Calculated properties

| Formula | Symmetry | Case | Functional | Result |
|---|---|---|---|---|
| orthorhombic NaBF<sub>4</sub> | - | +3.6% shear strain between [010] and [001] | DFT (PBE) | calculated minimum direct band gap 8.036 eV |
| CoZrTa<sub>2</sub>O<sub>8</sub> | P2, No. 3 | - | PBE+U | a 4.816 Å; length of lattice vector b 5.790 Å; lattice constant c 5.159 Å; angle β between the conventional lattice vectors a and c 91.20 degrees |
| Zr2N2S | P-3m1 | -1.2% biaxial strain in the (11-20) plane | DFT (PBEsol) | relative change in the (11-20) interplanar spacing 1.072 % |
| α-quartz GeO2 | P3221 | +1.5% uniaxial strain along [1-100], other dimensions held | rigid-ion Morse (force field) | strain energy per atom 0.604 meV atom⁻¹; uniaxial stress (tension positive) 0.802 GPa |